DFT results

formula  symmetry  system  functional  remark  result
amorphous InGaZnO4 of low density (5.53 g/cm³)  -  O atom (bonded to 1 In, 1 Ga and 2 Zn; 3.51 Å from the defect) at interstitial H (charge +1; as a hydroxyl; nearest metals In at 2.6 Å, In at 2.6 Å, Ga at 2.8 Å, Zn at 3.1 Å and In at 3.1 Å)  LAK on r2SCAN geometries  such values missed their lab check; a learned potential made the glass; includes a lasting rearrangement of the glass  quadrupole coupling C_Q of ¹⁷O 2.95 MHz
gas-phase negative ion formation via e⁻ + GeCl2Br → GeCl2 + Br⁻  -  -  r2SCAN-D4//ωB97X-D3(BJ)  not checked against measurements  thermochemical threshold energy at 0 K -1.71 eV
amorphous HfO2 with 6.7 OH per nm²  -  reaction [C6H6N]* + Hf(MeCp)2Me2 → Me* + [C6H6N]Hf(MeCp)2Me (Hf(MeCp)2Me2 = dimethylbis(methylcyclopentadienyl)hafnium) at a full inhibitor layer of aniline (bound by aniline + OH* → C6H6N* + H2O; 4.2 per nm²), less one molecule per cell,, 1.19 nm² cell, gas at 10 Pa  transition-state theory on rev-vdW-DF2//r2SCAN+rVV10  not checked against measurements; from a constrained structure, not a true saddle; one patch of a glass that a learned potential made; with estimated vibrations  Arrhenius activation energy of the reaction from the adsorbed state (250 °C) 1.85 eV; log10 of the rate constant of the reaction from the adsorbed state in s⁻¹ (250 °C) -6.6; log10 of the reverse rate constant in s⁻¹ (250 °C) -2.3; log10 of the reaction probability per collision (250 °C) -19.1
OH adsorbed on dried amorphous SiO2, with strained, exposed Si and 1.4 free OH per nm²  -  associative (non-dissociative) adsorption at 0.69 nm⁻²  rev-vdW-DF2//r2SCAN+rVV10  the same calculation in r2SCAN+rVV10 missed its lab check; one small patch, and a learned potential made the glass; the surface is metastable, as it has a lower form  adsorption energy (negative if bound) -2.09 eV
isolated Rh adatom on O-covered Mo(110) (0.5 ML O in threefold hollows, 2×1 structure)  -  -  rev-vdW-DF2  the same calculation in r2SCAN+rVV10 missed its lab check on barriers; the adatom is metastable, as it's lower once it enters or rearranges the surface  hopping diffusion barrier in the easiest direction 0.825 eV; hopping diffusion barrier in the second easiest direction 1.381 eV
HCl adsorbed on Ru(0001), with a full layer of H in fcc hollows  -  coverage 0.99 per nm², intact  RPA@PBEsol//r2SCAN+rVV10  not checked against measurements  adsorption energy (negative if bound) -0.10 eV
gas-phase dissociative ionization e⁻ + InHMe2 → InHMe + CH3⁺ + 2 e⁻  -  -  B2GP-PLYP-D3(BJ)//ωB97X-D3(BJ)  not checked against measurements  thermochemical threshold energy at 0 K 12.44 eV
bilayer-stepped 4H-SiC(0001) surface covered with adsorbed hydrogen  -  band of the C-H stretch of CH bonded to three Si (one mode per cell) at the reacting site before the step H* + H* → H2(g) (at an atom of a step's edge and the lower terrace's nearest (C-H and Si-H); with very narrow terraces), supercell cross-section 2.6 nm²  r2SCAN+rVV10  -  harmonic wavenumber 3010 cm-1; anharmonic wavenumber (Morse estimate) 2880 cm-1; harmonic wavenumber with D in place of H 2208 cm-1
wurtzite GaN  P63mc  Cr on Ga's site, charge +1, spin 1, about C3v symmetry, nucleus: Cr with 4 N at 1.87 to 1.88 Å, part of the defect and with the most spin  PBEsol on HSE06 geometries  -  net spin on the atom (in its Voronoi cell) 1.851 electrons
NO(ads) on NbSi2(10-12) with Si termination  -  -  rev-vdW-DF2  the surface itself rearranges; some starts fell apart, so it may be short-lived  zero-point energy change on adsorption 0.05 eV; net Bader charge on the adsorbate -1.65 e; work function change on adsorption (one adsorbate per 1.53 nm²) -0.11 eV; highest harmonic wavenumber of the adsorbate 883 cm-1
magnesia  Fm-3m  point defect S_O, charge state q = 0  r2SCAN + T-matrix and Boltzmann transport  this method missed its lab check  threshold defect concentration (lowering the lattice thermal conductivity at 300 K by 10%) 3.4e+19 cm⁻³; threshold defect concentration (lowering the lattice thermal conductivity at 300 K by 50%) 7e+20 cm⁻³
4-layer stack of InSe in AbbA BccB CaaC AbbA stacking  -  stacking read from the bottom up, capitals denote anions, perpendicular displacement field D/ε0, positive from bottom to top, ions clamped, steps taken as upper minus lower vacuum with the bare field's potential drop subtracted  rev-vdW-DF2  not checked against measurements  electrostatic potential step at 2 V/nm 5991.4 mV
iridium  Fm-3m  Cr replacing Ir at the coherent twin interface with (111) twin plane  DFT-r2SCAN  this method missed its lab check  change in the fault energy per 1% of sites (estimated for a dilute random solution) -5.3 mJ/m²
initially bare rutile TiO2(110), after replacing 3.5 O per nm² by 2 Cl each  -  1.15 nm² cell  r2SCAN+rVV10  sensitive to the slab's thickness  mean Bader charge before the modification (surface Ti bonded to 1 Cl of the added atoms) 2.33 e; mean Bader charge after the modification (surface Ti bonded to 1 Cl of the added atoms) 2.30 e; mean length of the intact back bonds to O before the modification (surface Ti bonded to 1 Cl of the added atoms) 1.961 Å; mean length of the intact back bonds to O after the modification (surface Ti bonded to 1 Cl of the added atoms) 1.978 Å
aqueous reaction of OH⁻ and N(CH3)4⁺ with Si(OH)3-NHSiH3 (a model cluster for Si3N4) that breaks the Si–N bond  -  reactants plus 3 explicit H2O, preformed etchant complex conc. 1 M, associative mechanism  ωB97M-V/SMD//B3LYP-D4  this method missed its lab check; in ωB97M-V/SMD it lies below a neighboring minimum, so is no barrier from that side  Gibbs energy of the third transition state relative to the separated reactants (Si-N breaks and H transfer, 25 °C) 24.4 kJ/mol
baddeleyite (zirconium oxide)  -  point defect Si_Zr, charge +1, spin 1/2, about C1 symmetry, nucleus: Zr with 7 O at 2.03 to 2.29 Å, 2.12 Å from the atom with the most spin  r2SCAN on HSE06 geometries  the isotropic part is numerically unsure by about 3 MHz; the isotropic part lacks core polarization; in a test radical the isotropic part was over 25% off the all-electron value  isotropic ⁹¹Zr hyperfine coupling a 10.3 MHz
pristine α-Al2O3(0001)  -  surface Al atom (bonded to 3 O, and to Cl of the adsorbate; 0.4 Å above the adsorbate-free surface's top heavy atom) beside intact adsorbed AlMe2Cl, adsorption density 0.73 nm⁻²  PBEsol ΔSCF on r2SCAN+rVV10 geometries  its lab check passed, but had no case like this; its calibration, in a metal, may not carry over  core-level Al 2p3/2 binding energy (from the vacuum level of the adsorbate-free surface, calibrated to one measured line) 78.92 eV
amorphous WO3 with 4.1 OH/nm² (model of the native oxide on W)  -  reaction [C4H9S]* + MoCl5 → Cl* + [C4H9S]MoCl4 at a full inhibitor layer of butanethiol (bound by BuSH + OH* → C4H9S* + H2O; 4.1 per nm²), surface cell area 1.46 nm², p = 10 Pa  transition-state theory on rev-vdW-DF2//r2SCAN+rVV10  not checked against measurements; a lower path may exist; a structure isn't fully relaxed; an unconfirmed saddle; one patch of a glass that a learned potential made; other bonds change too; with estimated vibrations  log10 of the net rate per site in s⁻¹, ignoring competing reactions (250 °C) -5.7; log10 of the net rate per site in s⁻¹, ignoring competing reactions (400 °C) -4.5; log10 of the net rate per site in s⁻¹, ignoring competing reactions (550 °C) -3.7
gaseous Ir(iPr-amd)  -  name: (N,N'-diisopropylacetamidinato)iridium  ωB97M-V//ωB97X-D3(BJ)  not checked against measurements; a ground state's spin is unsure  adiabatic electron affinity (the anion is rearranged) 0.76 eV; anion vertical detachment energy (the anion is rearranged) 1.33 eV
reaction Ir(Cp)* → Ir(cyclo[CCHCHCHCH])* + H* on Si-terminated IrSi(011) (axes b < a < c)  -  -  harmonic transition-state theory on RPBE//rev-vdW-DF2  -  log10 of the forward rate constant in s⁻¹ (200 °C) -7.0; log10 of the forward rate constant in s⁻¹ (300 °C) -3.6; log10 of the forward rate constant in s⁻¹ (400 °C) -1.3; log10 of the backward rate constant in s⁻¹ (300 °C, per site at unit coverages) 4.8
the reaction SiCl2OC(CH3)(CHC(CH3)(O))* → SiClOC(CH3)(CHC(CH3)(O))* + Cl* on Si-terminated CoSi2(111)  -  -  rev-vdW-DF2  not checked against measurements  reaction energy (each species adsorbed separately) 0.10 eV
gas-phase negative ion formation via e⁻ + GeCl2Br2 → GeCl2Br + Br⁻  -  -  CCSD(T)//ωB97X-D3(BJ)  not checked against measurements  thermochemical threshold energy at 0 K -0.09 eV
Si(100) (2×1) dimer surface, one OH and one H per dimer, OH on the same-side atom of successive dimers  -  reaction O-H* + O-Si(SiCl3)Cl2* → (O)2Si(SiCl3)Cl* + HCl (later ligand exchange; following O-H* + Si2Cl6 → O-Si(SiCl3)Cl2* + HCl; the grafted Si is bonded to one O of the surface; SiCl3 = trichlorosilyl), periodic surface cell, 1.18 nm²  r2SCAN+rVV10  this method missed its lab check on barriers; may be largely strain  activation barrier 1.11 eV; reverse barrier (from the adsorbed products) 0.34 eV
Al on Ta's site in a stack of monoclinic HfO2(001) between TaN(001) electrodes  -  in the electrode's outer plane at interface 1, at a site bonded to 4 N + 1 O, 7.5×10¹³ per cm²  DFT-HSE06  one site in one model; includes a wider rearrangement of the stack; another form of the defect shifts it differently; only its sign was checked against measurements  shift of the electron barrier (positive if the effective work function rises) -0.16 eV